Simulation summary

compound  space group  case  theory  remark  result
α-Al2O3  R-3c  Ca on Al's site next to La on Al's site  DFT-HSE06  the host may rearrange around Ca_Al–La_Al(+1); another spin is within 0.1 eV  net spin moment (charge +1) 2 μB
zinc(II) bromide  I41/acd, no. 142  zinc vacancy  r2SCAN+rVV10 with HSE06 band edges  -  transition level above valence band (+1/0) 0.83 eV; transition level below conduction band (+1/0) 3.68 eV; transition level above valence band (0/-1) 1.45 eV; transition level below conduction band (0/-1) 3.07 eV; transition level above valence band (-1/-2) 1.86 eV; transition level below conduction band (-1/-2) 2.65 eV
pyrite-type copper disulphide  -  (110) surface, top layer S, then Cu2S2  DFT-r2SCAN  -  tensile surface stress averaged over directions 0.9 N/m
Zr2Ni2InSb  I-42d  (001) surface, ending in half a plane of Ni over Zr2InSb  DFT-r2SCAN  -  surface energy 1.9 J/m²
InSbSe  Pm  N on Se's site, site 1a at 0.6 0 0.86  r2SCAN+rVV10 with HSE06 band edges  -  zero phonon line (electron capture at charge 0) 1.09 eV; relaxation energy (electron capture at charge 0) 0.12 eV; emission peak if radiative (electron capture at charge 0) 0.97 eV; emission width at 300 K (electron capture at charge 0) 0.18 eV
SmAu2Al2  P4/nmm  (100) surface, ending in SmAu2Al2 over SmAu2Al2  DFT-r2SCAN  -  work function 4.2 eV
tetragonal beta-bismuth sesquioxide  -  bismuth vacancy migration, ion charge: 3, path: the easiest  r2SCAN on a learned potential's paths  -  migration barrier 0.92 eV
lanthanum orthotantalate  C2/c, no. 15  (11-1) surface, top layer O, then La  DFT-r2SCAN  -  tensile surface stress averaged over directions 0.6 N/m
C8H8Cu2N8  P21/c, no. 14  (010) surface, top layer Cu, then N, from the bulk band edges  r2SCAN+rVV10  -  ionization energy 5.6 eV
BaNiO5Y2  Immm, no. 71  (100) surface, top layer BaNiO5Y2, then BaNiO5Y2, from the bulk band edges  DFT-HSE06  -  electron affinity 0.9 eV
chalcopyrite As2MgSn  I-42d, no. 122  arsenic-site oxygen  r2SCAN+rVV10 with HSE06 band edges  -  zero phonon line (hole capture at charge -1) 0.78 eV; relaxation energy (hole capture at charge -1) 0.33 eV; mean phonon energy (hole capture at charge -1) 21 meV; lower bound on the Huang Rhys factor (hole capture at charge -1) 16.2; classical barrier to nonradiative capture (hole capture at charge -1) 0.15 eV; emission peak if radiative (hole capture at charge -1) 0.44 eV
monoclinic Bi2O11Te4  -  bismuth self-interstitial  r2SCAN with HSE06 band edges  further charges may be stable  transition level above valence band (+5/+4) 0.85 eV; transition level below conduction band (+5/+4) 3.22 eV; transition level above valence band (+4/+3) 0.95 eV; transition level below conduction band (+4/+3) 3.11 eV; transition level above valence band (+3/+1) 2.22 eV; transition level below conduction band (+3/+1) 1.85 eV
AlGaN2  P3m1, no. 156  gallium vacancy  r2SCAN with HSE06 band edges  -  transition level above valence band (0/-1) 1.79 eV; transition level below conduction band (0/-1) 2.43 eV; transition level above valence band (-2/-3) 2.98 eV; transition level below conduction band (-2/-3) 1.23 eV
Zr1.875Rh1.125N4  Pnma, no. 62  chemically disordered alloy  DFT-r2SCAN  -  mean nearest neighbour distances (Zr–N) 2.22 Å; mean nearest neighbour distances (Rh–N) 2.15 Å
monoclinic zirconium(IV) oxide  P21/c, no. 14  nitrogen–gallium complex (N_O–Ga_Zr)  DFT-HSE06  Ga_Zr–N_O(+6) may not be converged  metastable transition level above valence band (+6/+5) 0.94 eV; metastable transition level below conduction band (+6/+5) 4.27 eV
Ir2La3NiZn3  P-62m, no. 189  (10-10) surface, top layer a half-occupied layer of Zn, then Ir and, on the other side, top layer a half-occupied layer of Zn, then LaNiZn  DFT-r2SCAN  -  mean surface energy 1.03 J/m²; mean tensile surface stress averaged over directions 0.6 N/m
Ni4GeSi3  Pm  (100) surface, ending in half a plane of Ge over Ni  DFT-r2SCAN  -  work function 4.8 eV
Au2BaP4  Fddd, no. 70  (013) surface, top layer P, then P and BaAu2  DFT-r2SCAN  -  work function 4.3 eV
W2SeS3  Pm  Re on W's site, site 1b at 0.49 0.5 1.0  r2SCAN+rVV10 with HSE06 band edges  -  zero phonon line (hole capture at charge 0) 1.00 eV; relaxation energy (hole capture at charge 0) 0.13 eV; mean phonon energy (hole capture at charge 0) 21 meV; lower bound on the Huang Rhys factor (hole capture at charge 0) 6.1; classical barrier to nonradiative capture (hole capture at charge 0) 1.51 eV; emission peak if radiative (hole capture at charge 0) 0.88 eV
H6Li3Rh  Pnma, no. 62  (101) surface, top layer H (out of LiH), then Li, Li (out of LiH) and 2 H, from the bulk band edges  DFT-HSE06  -  ionization energy 5.9 eV
monoclinic hafnium(IV) oxide  -  fluorine–sulfur complex (F_i–S_O)  DFT-HSE06  S_O–F_i(+6) can rearrange into a lower defect; S_O–F_i(+6) may not be converged; S_O–F_i can rearrange into a lower defect; shallow levels aren't counted  highest stable charge 6 e
Ba3In2P4  C2/c, no. 15  (110) surface, top layer Ba, then P  r2SCAN+rVV10  -  outer atoms move out from slab middle (Ba) -0.17 Å
Nb2Ir2InSb  I-42d  (110) surface, ending in Nb2Ir2InSb over Nb2Ir2InSb, from the bulk band edges  DFT-HSE06  -  electron affinity 3.5 eV
N2S3Y4  Pnnm, no. 58  yttrium-site magnesium, site 4g at 0.21 0.44 0  r2SCAN with HSE06 band edges  further charges may be stable  transition level above valence band (+2/+1) 0.97 eV; transition level below conduction band (+2/+1) 1.16 eV; transition level above valence band (+1/-1) 0.97 eV; transition level below conduction band (+1/-1) 1.16 eV